Simulation summary

tetragonal ZrHfSiGeO8 (#119); SevenNet-0 (machine-learned potential); formation energy referenced to the I-4m2 phases of HfZrSi2O8 and HfZrGe2O8: 8.698 meV/atom